monoclinic HfO2, Y replacing Hf complexed with Li in an interstitial position, charge -1, spin 1/2, about C1 symmetry, nucleus: Hf with 7 O at 2.05 to 2.26 Å, 5.62 Å from the atom with the most spin | DFT-HSE06 (remark: this charge is never the stable one) | spin-up minus spin-down electron count in the atom's Voronoi cell 0.010 electrons | l = 0 projected spin population in the atom's PAW sphere 0.001 electrons | N_d↑ − N_d↓ in the atom's PAW sphere 0.010 electrons